Simulation summary

DFT-r2SCAN run on 3C-silicon carbide finished: calculated band gap = 1.72 eV; vs expt.: band gap 2.3 eV (3C, indirect)
PBE+D3 run on β-brass (CuZn), (1 1 0) surface, film 6.2 angstroms in thickness (remark: doubtful: it includes the strain energy of another functional's geometry) finished: surface energy = 1.75 J/m2
MACE-MPA-0 (machine-learned potential) run on In3NAsSb (space group P3m1), neutral N vacancy, 24-atom cell, from the pure elements finished: defect formation energy = -1.07 eV
DFT-r2SCAN run on magnesium germanium nitride (MgGeN2) (space group R3m), C-for-N substitution (next to 1 Ge), 1/32 substitution (remark: doubtful: the moment doesn't fit the electron count, so bands are partly filled on this k-mesh) finished: net spin moment of the cell = 1.25 μB, largest spin moment on one atom = 0.454 μB